Calculated properties

* Pt4SiP (space group R-3m), on the lattice of Rh4SiP: r2SCAN meta-GGA resistivity times mean free path, ρλ (along c) 7.900 10⁻¹⁶ Ω m²
* Hf3Ru2Ir (space group P4/mmm): r2SCAN meta-GGA resistivity times mean free path, ρλ (along c) 21.45 10⁻¹⁶ Ω m²
* calcium lanthanum telluride CaLa2Te3 (space group P-3m1): r2SCAN meta-GGA resistivity times mean free path, ρλ (along c) 105.9 10⁻¹⁶ Ω m²
* Zr4CN (space group I-4m2), on the lattice of Ti4CN: r2SCAN meta-GGA resistivity times mean free path, ρλ (along c) 15.14 10⁻¹⁶ Ω m²
* calcium palladium germanide CaPd2Ge2 (space group I4/mmm): DFT (PBEsol) resistivity times mean free path, ρλ (along c) 11.75 10⁻¹⁶ Ω m²
* BaPdSi3 (space group I4mm): r2SCAN meta-GGA resistivity times mean free path, ρλ (along c) 23.83 10⁻¹⁶ Ω m²
* platinum gold nickel silicide PtAuNi2Si2 (space group P3m1): r2SCAN meta-GGA resistivity times mean free path, ρλ (along c) 15.19 10⁻¹⁶ Ω m²
* LuGa2Ge2 (space group I4/mmm): r2SCAN meta-GGA resistivity times mean free path, ρλ (along c) 30.95 10⁻¹⁶ Ω m²
* intermetallic TiCuAl4 (space group I4/mmm): r2SCAN meta-GGA resistivity times mean free path, ρλ (along c) 6.995 10⁻¹⁶ Ω m²
* MoNb2CN2 (space group I4/mmm): r2SCAN meta-GGA resistivity times mean free path, ρλ (along c) 11.16 10⁻¹⁶ Ω m²
* calcium zinc tin silicide CaZn2SnSi (space group I-4m2): r2SCAN meta-GGA resistivity times mean free path, ρλ (along c) 127.6 10⁻¹⁶ Ω m²
* niobium nickel silicide NbNiSi (space group P4/nmm): r2SCAN meta-GGA resistivity times mean free path, ρλ (along c) 6.505 10⁻¹⁶ Ω m²
* intermetallic Ti3Mo2Cu (space group P4/mmm): DFT (PBEsol) resistivity times mean free path, ρλ (along c) 12.06 10⁻¹⁶ Ω m²
* AlB2-type ScB2: DFT (PBEsol) resistivity times mean free path, ρλ (along c) 10.95 10⁻¹⁶ Ω m²
* CaAl2SiSn (space group P3m1), on the lattice of SrAl2SiSn: DFT (PBEsol) resistivity times mean free path, ρλ (along c) 123.9 10⁻¹⁶ Ω m²
* silver boride AgB (space group R-3m): r2SCAN+rVV10 resistivity times mean free path, ρλ (along c) 16.51 10⁻¹⁶ Ω m²